First-principles data

We ran r²SCAN on BaAu2In (space group R-3m) and found that its phonon-limited basal-plane resistivity at 300 K is 19.45 micro-ohm cm, its 300 K lattice-scattering resistivity along c is 125.7 micro-ohm cm, its dimensionless electron–phonon coupling λ_el-ph is 0.691 and its mean free path l_e of conduction electrons at 300 K is 5.821 nm.

When Ca2Mg3Al (space group R-3m) is calculated with r²SCAN, the phonon-limited basal-plane resistivity at 300 K is 17.05 micro-ohm cm, the 300 K lattice-scattering resistivity along c is 12.17 micro-ohm cm, the dimensionless electron–phonon coupling λ_el-ph is 0.311 and the mean free path l_e of conduction electrons at 300 K is 10.08 nm.

We ran GGA-PBEsol on Ta2Ge (space group I4/mcm) and found that its phonon-limited basal-plane resistivity at 300 K is 65.33 micro-ohm cm, its 300 K lattice-scattering resistivity along c is 41.99 micro-ohm cm, its dimensionless electron–phonon coupling λ_el-ph is 0.584 and its mean free path l_e of conduction electrons at 300 K is 3.150 nm. When Ta2Ge (phase not stated) is measured, the resistivity is 330 μΩ cm (298 K).

We ran r²SCAN on V6CO2 (space group P-31m) and found that its phonon-limited basal-plane resistivity at 300 K is 81.39 micro-ohm cm, its 300 K lattice-scattering resistivity along c is 58.01 micro-ohm cm, its dimensionless electron–phonon coupling λ_el-ph is 0.872 and its mean free path l_e of conduction electrons at 300 K is 1.533 nm.

When Zr2VC2N (space group P-3m1) is calculated with r²SCAN, the phonon-limited basal-plane resistivity at 300 K is 77.25 micro-ohm cm, the 300 K lattice-scattering resistivity along c is 151.9 micro-ohm cm, the dimensionless electron–phonon coupling λ_el-ph is 0.811 and the mean free path l_e of conduction electrons at 300 K is 2.561 nm.

We ran GGA-PBEsol on LaSnN (space group P4/nmm) (remark: doubtful) and found that its phonon-limited basal-plane resistivity at 300 K is 47.91 micro-ohm cm and its dimensionless electron–phonon coupling λ_el-ph is 0.987.

When TaMoN2 (space group P321) is calculated with GGA-PBEsol (remark: doubtful), the phonon-limited basal-plane resistivity at 300 K is 149.9 micro-ohm cm, the 300 K lattice-scattering resistivity along c is 111.4 micro-ohm cm, the dimensionless electron–phonon coupling λ_el-ph is 1.043 and the mean free path l_e of conduction electrons at 300 K is 1.380 nm.

When BaLaZn2Ge2 (space group P-3m1) (on the lattice of BaLaZn2Si2) is calculated with GGA-PBEsol, the phonon-limited basal-plane resistivity at 300 K is 67.11 micro-ohm cm, the 300 K lattice-scattering resistivity along c is 245.2 micro-ohm cm, the dimensionless electron–phonon coupling λ_el-ph is 0.529 and the mean free path l_e of conduction electrons at 300 K is 2.732 nm.

When Pt2CdAl (space group P4/mmm) is calculated with r²SCAN, the phonon-limited basal-plane resistivity at 300 K is 5.997 micro-ohm cm, the 300 K lattice-scattering resistivity along c is 4.607 micro-ohm cm, the dimensionless electron–phonon coupling λ_el-ph is 0.235 and the mean free path l_e of conduction electrons at 300 K is 28.92 nm.

We ran GGA-PBEsol on SrMg6Y (space group P4/mmm) (on the lattice of CaMg6Y) and found that its phonon-limited basal-plane resistivity at 300 K is 23.43 micro-ohm cm, its 300 K lattice-scattering resistivity along c is 18.73 micro-ohm cm, its dimensionless electron–phonon coupling λ_el-ph is 0.367 and its mean free path l_e of conduction electrons at 300 K is 6.205 nm.

When Ir3Si2 (space group P-3m1) is calculated with r²SCAN, the phonon-limited basal-plane resistivity at 300 K is 3.528 micro-ohm cm, the 300 K lattice-scattering resistivity along c is 5.081 micro-ohm cm, the dimensionless electron–phonon coupling λ_el-ph is 0.170 and the mean free path l_e of conduction electrons at 300 K is 34.79 nm.

When YNi2Ge (space group P63/mmc) is calculated with r²SCAN, the phonon-limited basal-plane resistivity at 300 K is 12.14 micro-ohm cm, the 300 K lattice-scattering resistivity along c is 34.92 micro-ohm cm, the dimensionless electron–phonon coupling λ_el-ph is 0.375 and the mean free path l_e of conduction electrons at 300 K is 7.363 nm.

We ran r²SCAN on Co2NiSi6 (space group P-3m1) and found that its phonon-limited basal-plane resistivity at 300 K is 7.355 micro-ohm cm, its 300 K lattice-scattering resistivity along c is 9.891 micro-ohm cm, its dimensionless electron–phonon coupling λ_el-ph is 0.275 and its mean free path l_e of conduction electrons at 300 K is 16.76 nm.

When TiAg (space group P-3m1) (2/2 SL) is calculated with GGA-PBEsol, the phonon-limited basal-plane resistivity at 300 K is 80.72 micro-ohm cm, the 300 K lattice-scattering resistivity along c is 83.34 micro-ohm cm, the dimensionless electron–phonon coupling λ_el-ph is 0.742 and the mean free path l_e of conduction electrons at 300 K is 2.091 nm.

When Zr6BSi2 (space group P-62m) (on the lattice of Ti6BSi2) is calculated with GGA-PBEsol, the phonon-limited basal-plane resistivity at 300 K is 102.8 micro-ohm cm, the 300 K lattice-scattering resistivity along c is 32.45 micro-ohm cm, the dimensionless electron–phonon coupling λ_el-ph is 0.808 and the mean free path l_e of conduction electrons at 300 K is 2.138 nm.

When ordered LaPtSb0.5P0.5 (space group P3m1) is calculated with r²SCAN, the phonon-limited basal-plane resistivity at 300 K is 49.44 micro-ohm cm, the 300 K lattice-scattering resistivity along c is 279.0 micro-ohm cm, the dimensionless electron–phonon coupling λ_el-ph is 0.319 and the mean free path l_e of conduction electrons at 300 K is 5.498 nm.